First-principles data

According to HSE, Cu3TaSe3S (R3m, #160) has a V/N of 23.2 Å³/atom.

According to HSE, KAgO2 (Cmcm, #63) has a V/N of 19.3 Å³/atom.

At the r²SCAN level, Cs18Cu7O8Te5 (P1, #1) shows a V/N of 37.4 Å³/atom.

At the GGA-PBE level, ScNi3Si2 (P6/mmm, #191) shows a V/N of 13.2 Å³/atom.